Simulation summary

AlGa4InP6 [Pmm2], Ga-site Sn (site 2 of 4), 1 of 8 replaced | SCAN+rVV10 (remark: doubtful: it includes the strain energy of another functional's geometry) | substitution energy 2.02 eV